DFT results

Formula  Symmetry  System  Functional  Remark  Specific surface energy [J/m2]  experiment
vacancy-ordered double perovskite Cs2WCl6(110) surface  -  3.6 Å thick  PBEsol  -  0.13  -
ZrGa2-type TiAl2(010) surface  -  12.0 Å thick  LDA  -  1.82  -
SiO2(010) surface  Pna2_1  14.2 Å thick  rigid-ion Morse (force field)  doubtful  2.02  SiO2 (phase not stated): mean surface energy 0.287 J/m²
YB2C2(101) surface  P4/mbm  7.3 Å thick  r2SCAN  doubtful: it includes the strain energy of another functional's geometry  1.99  -
MnNbP2(10-10) surface  P-3m1  8.5 Å thick  PBEsol  -  1.79  -
In2GaPAs2(100) surface  Imm2  8.4 Å thick  MACE-MPA-0 (machine-learned potential)  -  0.48  -
Al6As2PSb3  Cm  (010) surface, 6.2 Å film  CHGNet 0.3.0 (machine-learned potential)  -  0.37  -
VNbO4  I-4m2  (100) surface, 5.8 Å film  MACE-MPA-0 (machine-learned potential)  -  0.84  -